Computed values

According to DFT-PBEsol, a sheet of Hf2ZrTi2S10 (+0.5% uniaxial strain in its plane, at right angles to a shortest lattice vector) has a harmonic mean of the directional hole effective masses of 0.193 m_e, a strain-induced change in total energy of 0.125 meV per atom and a uniaxial stress (tension positive) of 0.389 N/m.
In experiments on OsTi (Pm-3m), a = 3.07 Å (CsCl type). According to DFT-PBEsol, B2 OsTi has an a of 3.061 Å, a calculated density of 13.79 g/cm^3 and a mean NN distance of 2.651 Å.
According to PBE+D4, Al2Cu2Ga (P3m1) (P = 8 GPa) has a calculated bandgap of 0.00 eV.
At the DFT-PBE level, wurtzite MgTe (P63mc) (+0.75% biaxial strain in the (0001) plane) shows an electron effective mass m* of 0.17 m_e.
According to DFT-PBEsol, a 2D form of Hf3S10Zr2 (uniaxial strain of +1.5% parallel to the shortest primitive vector) has an ionization energy of 6.32 eV.
According to DFT (LDA), GaAl2B3Sb6 (P3m1) has a calculated bandgap of 0.00 eV.
At the PET-OMAD-S+D3(BJ) (machine-learned potential) level, In3GaTe2Se2 (P3m1) shows a cell volume per atom of 28.8 Å3/atom.
At the PBE0@PBE level, GaInO6Y2 (R3) (P = 4 GPa) shows a calculated smallest valence-to-conduction band gap at the same k-point of 5.471 eV.